First-principles data

Q: What does r2SCAN give for Co solute at the bcc W Σ7 (321)[-111] STGB (solute coverage 1.06 atoms/nm²) (remark: this method missed its lab check)?
A: The segregation energy at the most stable site, relative to the most stable site in bulk W (negative = bound) is -1.01 eV.